{"compound": "formation of SiH(CH₂)(CH₃)₂ and OH from SiH(CH₃)₃ and a free O atom via gas-phase abstraction", "method": "ωB97M-V//ωB97X-D3(BJ)", "reaction enthalpy at 298 K [kJ/mol]": -5.7, "Gibbs energy of reaction at 100 °C and 1 bar [kJ/mol]": -20.8, "Gibbs energy of reaction at 200 °C and 1 bar [kJ/mol]": -24.8, "Gibbs energy of reaction at 300 °C and 1 bar [kJ/mol]": -28.9, "Gibbs energy of reaction at 400 °C and 1 bar [kJ/mol]": -33.0}
{"compound": "the gas-phase reaction TaI3 → TaI2 + I", "method": "RPBE//PBE0-D3(BJ)", "remark": "not checked against measurements; a ground state's spin is unsure", "reaction enthalpy at 298 K [kJ/mol]": 297.5}
{"compound": "reaction InCl₃(g) + SiHCl₃(g) → In(SiCl₃)Cl₂(g) + HCl(g)", "method": "PBE0-D3(BJ)//ωB97X-D3(BJ)", "remark": "not checked against measurements", "reaction enthalpy at 298 K [kJ/mol]": 59.3}
{"compound": "gas-phase reaction ZnH(NEt2) → Zn + HNEt2", "method": "CCSD(T)//PBE0-D3(BJ)", "remark": "not checked against measurements", "reaction enthalpy at 298 K [kJ/mol]": 20.5}
{"compound": "gas-phase reaction BH3 → BH + H2", "method": "rev-vdW-DF2//PBE0-D3(BJ)", "remark": "not checked against measurements", "reaction enthalpy at 298 K [kJ/mol]": 353.6}
{"compound": "the gas-phase reaction WBr5 + NH3 → WBr4(NH2) + HBr", "method": "ωB97M-V//PBE0-D3(BJ)", "remark": "not checked against measurements; spin-orbit coupling is treated only roughly", "reaction enthalpy at 298 K [kJ/mol]": -14.5, "Gibbs energy of reaction at 298 K and 1 bar [kJ/mol]": -15, "Gibbs energy of reaction at 500 K and 1 bar [kJ/mol]": -16, "Gibbs energy of reaction at 700 K and 1 bar [kJ/mol]": -18}
{"compound": "the gas-phase reaction PH2(tBu) + H2O → PH2(OH) + isobutane", "method": "CCSD(T)//PBE0-D3(BJ)", "remark": "not checked against measurements", "reaction enthalpy at 298 K [kJ/mol]": -2.4}
{"compound": "the gas-phase reaction AlH2(NEtMe) → AlH2(NHMe) + C2H4", "method": "r²SCAN-D4//PBE0-D3(BJ)", "remark": "not checked against measurements", "reaction enthalpy at 298 K [kJ/mol]": 80.8}
{"compound": "gas-phase reaction Sc(NEtMe)3 → ScH(NEtMe)2 + MeN=CHMe", "method": "CCSD(T)//PBE0-D3(BJ)", "remark": "not checked against measurements", "reaction enthalpy at 298 K [kJ/mol]": 189.5}
{"compound": "gas-phase reaction AsH2(OiPr) → AsH2(OH) + propene", "method": "ωB97M(2)//PBE0-D3(BJ)", "remark": "not checked against measurements", "reaction enthalpy at 298 K [kJ/mol]": 72.2}
{"compound": "gas-phase ligand exchange IrCp(CO)2 + AlH3 → IrH(CO)2 + AlH2Cp", "method": "ωB97M-V//ωB97X-D3(BJ)", "remark": "not checked against measurements", "reaction enthalpy at 298 K [kJ/mol]": 118.5, "Gibbs energy of reaction at 100 °C and 1 bar [kJ/mol]": 101.2, "Gibbs energy of reaction at 200 °C and 1 bar [kJ/mol]": 96.3, "Gibbs energy of reaction at 300 °C and 1 bar [kJ/mol]": 91.4, "Gibbs energy of reaction at 400 °C and 1 bar [kJ/mol]": 86.5}
{"compound": "gas-phase protolysis Pt(MeCp)(CH3)3 + HCl → Pt(MeCp)(CH3)2Cl + CH4", "method": "r²SCAN-D4//ωB97X-D3(BJ)", "remark": "the same calculation in ωB97M-V missed its lab check on transition metals' reaction enthalpies", "reaction enthalpy at 298 K [kJ/mol]": -80.8}
{"compound": "the gas-phase reaction MeCpH → MeCp + H", "system": "MeCpH: 1-methylcyclopentadiene", "method": "r²SCAN+rVV10//PBE0-D3(BJ)", "reaction enthalpy at 298 K [kJ/mol]": 317.0}
{"compound": "exchange reaction IrF₆(g) + AlH(CH₃)₂(g) → IrHF₅(g) + Al(CH₃)₂F(g)", "method": "r²SCAN-D4//ωB97X-D3(BJ)", "remark": "not checked against measurements; strong spin-orbit coupling is left out", "reaction enthalpy at 298 K [kJ/mol]": -192.0}
{"compound": "gas-phase reaction B(NEtMe)3 → BH(NEtMe)2 + MeN=CHMe", "method": "r²SCAN-D4//PBE0-D3(BJ)", "remark": "not checked against measurements", "reaction enthalpy at 298 K [kJ/mol]": 137.2}
{"compound": "exchange reaction NbBr₅(g) + Al(CH₃)₃(g) → Nb(CH₃)Br₄(g) + Al(CH₃)₂Br(g)", "method": "PBE0-D3(BJ)//ωB97X-D3(BJ)", "remark": "not checked against measurements", "reaction enthalpy at 298 K [kJ/mol]": -45.9}
{"compound": "gas-phase reaction ZrCl4 + H2S → ZrCl3(SH) + HCl", "method": "ωB97M-V//PBE0-D3(BJ)", "remark": "not checked against measurements", "reaction enthalpy at 298 K [kJ/mol]": 66.7, "Gibbs energy of reaction at 298 K and 1 bar [kJ/mol]": 61, "Gibbs energy of reaction at 500 K and 1 bar [kJ/mol]": 57, "Gibbs energy of reaction at 700 K and 1 bar [kJ/mol]": 54}
{"compound": "the gas-phase reaction Al(N(CH3)2)2Cl → Al(N(CH3)2)Cl + N(CH3)2", "method": "CCSD(T)//PBE0-D3(BJ)", "remark": "not checked against measurements", "reaction enthalpy at 298 K [kJ/mol]": 384.5}
{"compound": "exchange reaction In(CH₃)₃(g) + Al(C₂H₅)₃(g) → In(C₂H₅)(CH₃)₂(g) + Al(C₂H₅)₂(CH₃)(g)", "method": "r²SCAN-D4//ωB97X-D3(BJ)", "remark": "not checked against measurements", "reaction enthalpy at 298 K [kJ/mol]": -3.1}
{"compound": "gas-phase reaction Te(OiPr)2 → TeH(OiPr) + Me2CO", "method": "ωB97M(2)//PBE0-D3(BJ)", "remark": "not checked against measurements", "reaction enthalpy at 298 K [kJ/mol]": 41.3}
{"compound": "gas-phase reaction Co(EtCp)2 → Co(cyclo[C(CH2)CHCHCHCH])(EtCp) + CH3", "method": "r²SCAN+rVV10//PBE0-D3(BJ)", "remark": "not checked against measurements; a ground state's spin is unsure", "reaction enthalpy at 298 K [kJ/mol]": 220.3}
{"compound": "gas-phase reaction Fe(dmap)3 + H2O → Fe(OH)(dmap)2 + Hdmap", "system": "dmap: 1-dimethylamino-2-propoxo", "method": "ωB97M(2)//PBE0-D3(BJ)", "remark": "not checked against measurements", "reaction enthalpy at 298 K [kJ/mol]": 10.7}
{"compound": "the gas-phase reaction CoF2 + NH3 → CoF(NH2) + HF", "method": "ωB97M(2)//PBE0-D3(BJ)", "remark": "not checked against measurements", "reaction enthalpy at 298 K [kJ/mol]": 59.4}
{"compound": "gas-phase reaction SiBr2(CH3)2 → C2H6 + SiBr2", "method": "optB88-vdW//PBE0-D3(BJ)", "remark": "not checked against measurements", "reaction enthalpy at 298 K [kJ/mol]": 180.0}